First-principles data

When BaVO2(AsO4) [P21/c] (calculated at 600 K) is calculated with r2SCAN meta-GGA, the lattice thermal conductivity within one 100 nm grain (a) is 0.72 W/(m K), the lattice thermal conductivity within one 100 nm grain (b) is 1.1 W/(m K) and the lattice thermal conductivity within one 100 nm grain (c) is 1.2 W/(m K).
When O 1s core electrons in cubic perovskite BaNbO3 (reference: IrO2, in space group 136) is calculated with r2SCAN meta-GGA, the binding energy from the Fermi level is 530.74 eV, the binding energy shift is 0.74 eV, the initial state part of the shift is 0.22 eV and the screening part of the shift is 0.53 eV.
We ran r2SCAN meta-GGA on Hf2ZrNi4Sb4 [I-42m] (calculated at 300 K) and found that its frequency below which heat is carried in 100 nm grains (50%) is 67 cm-1 and its frequency below which heat is carried in 100 nm grains (90%) is 160 cm-1.
We ran r2SCAN meta-GGA on briartite (Cu2FeGeS4) (calculated at 600 K) and found that its median free path (heat carriers) is 70 nm, its median speed (heat carriers) is 2.7 km/s and its median lifetime (heat carriers) is 27 ps.